Simulation summary

- gas-phase dissociative ionization e⁻ + Y(EtCp)2 → Y(EtCp) + EtCp⁺ + 2 e⁻: r2SCAN-D4//ωB97X-D3(BJ) (remark: not checked against measurements; a ground state's spin is unsure) minimum energy thermochemically required for the reaction at 0 K 12.11 eV
- slab model of the orthorhombic Pca21 ZrO$_{2}$ (111) surface (free-standing, 3 cation layers), polar axis: c, surface substitution: one O by 2 F, substitutions per face: 4, cell area: 46 Å²: r2SCAN+rVV10 (remark: not checked against measurements) bulk energy of the parent phase with respect to monoclinic P21/c bulk 34.8 meV per cation